Computed values

Compound  Symmetry  Case  Functional  Remark  Result
BaSbTl  P6₃mc, no. 186  (101̄0) surface plane, 12.6 Å film  PBEsol  -  ionization potential 3.26 eV
CuIrO₄  I4₁md, no. 109  neutral Ir vacancy defect (Vac_Ir), 24-atom cell, from the pure elements  MACE-MPA-0 (machine-learned potential)  -  formation energy 5.99 eV
sudovikovite (PtSe₂)  -  Te on the Pt site (Te_Pt), 1 in 9  LDA  doubtful: it includes the strain energy of another functional's geometry  substitution energy 1.23 eV
Ge₂Hf₃  P4/mbm, no. 127  Sn on the Hf site (Sn_Hf) (4-fold site), 1 in 18  HSE06  doubtful: it includes the strain energy of another functional's geometry  substitution energy 2.00 eV
PbTe₂  Pa3̄, no. 205  (001) surface plane, 3.8 Å film  PBEsol  -  calculated band gap 0.00 eV
Br₆CsSbSn  P312, no. 149  (112̄0) surface plane, 11.2 Å film  N12-SX  -  electron affinity 3.58 eV
Au₃Pd₅  Cmmm, no. 65  -  PBEsol  -  bulk modulus 194 GPa
AlCa₃O  Pm3̄m, no. 221  Zn on the Ca site (Zn_Ca), 1 in 24  LDA  doubtful: it includes the strain energy of another functional's geometry  substitution energy 2.12 eV
MoNb₂W₂  Fmm2, no. 42  (110) surface plane, 9.1 Å film  AM05  doubtful: it includes the strain energy of another functional's geometry  surface energy 3.39 J/m²
Cd2HgZn3Se6  P3m1  Sb substituting for Cd (site 2 of 2), 25% Sb  LDA  doubtful  net spin moment of the cell 0.301 μB; largest spin moment on one atom 0.049 μB
W2S3Te  -  sheet  HISS  doubtful  ionization potential 6.40 eV
Mg₄NiRh₃  R3̄m, no. 166  Ca on the Mg site (Ca_Mg) (next to 3 Ni and 5 Rh), 1 in 16  r2SCAN  -  lattice constant a 4.373 Å; lattice constant c 21.41 Å; mean distance from the doped site to its 8 nearest neighbours 2.756 Å; change in volume per atom 2.048 %
TlCuTiTe3  P21/m  (010) surface, 7.8 Å film  r2SCAN  -  electron affinity 4.22 eV
ferroelectric LiO₃Ta  R3c, no. 161  Se on the O site (Se_O), 1 in 24  OFR2  doubtful: it includes the strain energy of another functional's geometry  substitution energy 5.46 eV
AuK₂Sb  Cmcm, no. 63  neutral Sb vacancy defect (Vac_Sb), 32-atom cell, from the pure elements  r2SCAN+D3(BJ)-ATM  doubtful: it includes the strain energy of another functional's geometry  formation energy 3.02 eV
As₄FeMn₈Ni₃  P4̄3m, no. 215  -  r2SCAN  -  density of states within about 0.4 eV of the Fermi level 0.417 states/eV per atom; spin polarisation near the Fermi level 49.79 %; largest spin moment on one atom 3.224 μB